Compound  Case  Theory  Remark  Result
Si₀.₅Ge₀.₅(100) surface with each dimer's Si bearing OH and its Ge bearing H, on alternate sides of the dimer row  reaction O-H* + MoO2Cl2 → O-MoO2Cl* + HCl, slab cell with a surface area of 1.22 nm²  r2SCAN+rVV10  this method missed its lab check on barriers; one random arrangement of the alloy  transition-state energy relative to the separated reactants -0.25 eV
a-SiO₂ with a surface OH coverage of 4.1 per nm²  reaction O-H* + TiI4 → O-TiI3* + HI at a full inhibitor layer of (dimethylamino)trimethylsilane (bound by SiMe3(NMe2) + H* → SiC3H9* + C2H7N; 2.8 per nm²), less one molecule per cell,, slab cell with a surface area of 1.45 nm²  rev-vdW-DF2//r2SCAN+rVV10  not checked against measurements; one patch of a glass that a learned potential made; the slab has a lower form  transition-state energy relative to the separated reactants 0.49 eV; ΔE‡ (from the adsorbed state) 1.00 eV; ΔE_TS = E_TS(with inhibitor) − E_TS(without inhibitor), best site on each surface 0.77 eV; ΔE_r for forming the adsorbed products from the non-interacting reactants 0.17 eV; overall reaction energy, separated reactants to separated products 0.25 eV
bare Pt(111)  reaction Hf(NMe2)4 → C8H23HfN4* + H* (by C-H scission; Hf(NMe2)4 = tetrakis(dimethylamido)hafnium) at a full inhibitor layer of butylphosphonic acid (bound by BuPO3H2 → PC4H10O3* + ½ H2; 4.8 per nm²), 1.67 nm² cell  optB88-vdW//r2SCAN+rVV10  not checked against measurements; from a constrained structure, not a true saddle; its electronic state is in doubt; other bonds change too  transition-state energy relative to the separated reactants 5.23 eV; ΔE‡ (from the adsorbed state) 6.61 eV; ΔE_TS = E_TS(with inhibitor) − E_TS(without inhibitor), best site on each surface 8.14 eV
W(110) (clean surface)  reaction Mo(NMe2)4 → C8H23MoN4* + H* (by C-H scission; Mo(NMe2)4 = tetrakis(dimethylamido)molybdenum) at a full inhibitor layer of butanethiol (bound by BuSH → C4H9S* + ½ H2; 6.1 per nm²), slab cell with a surface area of 1.48 nm²  rev-vdW-DF2//r2SCAN+rVV10  not checked against measurements; from a constrained structure, not a true saddle  transition-state energy relative to the separated reactants 7.42 eV; ΔE‡ (from the adsorbed state) 7.81 eV; ΔE_TS = E_TS(with inhibitor) − E_TS(without inhibitor), best site on each surface 11.24 eV
Ru(0001) (clean surface)  reaction TiBr4 → TiBr4* (between the inhibitors) at a full inhibitor layer of (dimethylamino)trimethylsilane (bound by SiMe3(NMe2) → SiC5H14N* + ½ H2; 1.9 per nm²), slab cell with a surface area of 1.57 nm²  r2SCAN+rVV10  not checked against measurements; the inhibitors move aside, over an unknown barrier; the top may be a constrained point on the way into the layer  transition-state energy relative to the separated reactants -0.87 eV
(-111) facet of monoclinic HfO₂ bearing 2.3 terminal and 2.3 bridging hydroxyl (OH) groups per square nanometer  reaction Hf(NMe2)4 → Hf(NMe2)3* + NMe2* (Hf(NMe2)4 = tetrakis(dimethylamido)hafnium) at a full inhibitor layer of aniline (bound by aniline + OH* → C6H6N* + H2O; 4.6 per nm²), less one molecule per cell,, slab cell with a surface area of 1.31 nm²  optB88-vdW//r2SCAN+rVV10  not checked against measurements; from a constrained structure, not a true saddle  transition-state energy relative to the separated reactants 3.34 eV; ΔE‡ (from the adsorbed state) 4.29 eV; ΔE_TS = E_TS(with inhibitor) − E_TS(without inhibitor), best site on each surface 5.43 eV
OH-terminated wz-CoO(0001), 5.7 bridge-bonded OH per nm², a model for cobalt's native oxide  reaction Si(nPr)(OMe)3 → Si(nPr)(OMe)2* + OMe* (Si(nPr)(OMe)3 = trimethoxy(propyl)silane), slab cell with a surface area of 1.40 nm²  r2SCAN+rVV10  this method missed its lab check on barriers; a higher saddle may lie on the way; a lower path may exist  transition-state energy relative to the separated reactants -0.86 eV
a-Al₂O₃ with a surface OH coverage of 7.2 per nm²  reaction MoCl5 → MoCl4* + Cl* at a full inhibitor layer of octylphosphonic acid (bound by OctPO3H2 → OctPO3H2*; 4.5 per nm²), slab cell with a surface area of 1.11 nm²  rev-vdW-DF2//r2SCAN+rVV10  not checked against measurements; from a constrained structure, not a true saddle; one patch of a glass that a learned potential made; the reference layer relaxed to a lower form; the slab has a lower form  transition-state energy relative to the separated reactants 4.62 eV; ΔE‡ (from the adsorbed state) 5.10 eV; ΔE_TS = E_TS(with inhibitor) − E_TS(without inhibitor), best site on each surface 6.03 eV